Simulation summary

ε-Ti2N (P42/mnm), -1.2% biaxial strain in the (110) plane
functional: DFT-r2SCAN
theoretical bandgap energy: 0.00 eV